Within the study of adsorption in BEEF-vdW (on RPBE's structures), the (201) surface of HfTa2N4 [C2/m] (slab: large) is found to have a BEEF-vdW error estimate for E_ads(O) of 0.41 eV.
Within G₀W₀@r²SCAN (with r²SCAN's spin-orbit coupling added), CdSe2O5 [C2/c] is found to have a calculated spin-orbit-corrected G0W0 minimum direct gap of 5.62 eV and a calculated E_g,dir − E_g (G0W0+SOC) of 0.19 eV.
Be8Ge7SiAs4P12 [P1] was studied in r²SCANh, where its formation energy from the elements equals -0.34 eV per atom.
Within HSE06, LaAlTeO6 [P-31c] is found to have a calculated VBM–CBM gap of 5.78 eV.
A (100)-oriented surface of cubic PbZrO3 [Pm-3m] was studied in r2SCAN (remark: perhaps lowered by a distortion), where its surface energy γ equals 1.00 J/m^2.
Within r2SCAN, C6N4 [P21/c] is found to have an ion-clamped dielectric constant (r²SCAN) of 2.84.
ZnSnAsP [I212121] was studied in DD-r²SCANH with spin-orbit coupling, where its calculated VBM–CBM gap equals 1.08 eV.
Within HSE06, columbite-type ZrTi2O6 is found to have a calculated VBM–CBM gap of 4.86 eV.